{"compound": "In2NP", "space_group": "P-6m2", "method": "PBE+D3", "remark": "doubtful", "density of states within about 0.2 eV of the Fermi level [states/eV per atom]": 0.185}
{"compound": "SrNbO3", "space_group": "P4/mbm", "method": "DFT-PBEsol", "density of states within about 0.2 eV of the Fermi level [states/eV per atom]": 0.245}
{"compound": "Pt4NbBa", "space_group": "F-43m", "method": "DFT-PBE", "density of states within about 0.2 eV of the Fermi level [states/eV per atom]": 1.173}
{"compound": "MoTiB3", "space_group": "Cmcm", "method": "rSCAN", "density of states within about 0.2 eV of the Fermi level [states/eV per atom]": 0.378}
{"compound": "SnSSe", "space_group": "R3m", "system": "on the lattice of WSSe", "method": "PBE+D3(BJ)", "density of states within about 0.2 eV of the Fermi level [states/eV per atom]": 0.603, "mean Fermi velocity [10⁵ m/s]": 6.684}
{"compound": "ZnCu7", "space_group": "P2/m", "system": "-3% uniaxial strain along [100]", "method": "DFT-PBE", "density of states within about 0.2 eV of the Fermi level [states/eV per atom]": 0.315}
{"compound": "Cu5Pt", "space_group": "C2/m", "method": "DFT-PBEsol", "density of states within about 0.2 eV of the Fermi level [states/eV per atom]": 0.328}
{"compound": "ordered In0.5Ga0.5As0.25Sb0.75", "space_group": "R3m", "method": "DFT-r2SCAN", "remark": "doubtful", "density of states within about 0.2 eV of the Fermi level [states/eV per atom]": 0.009}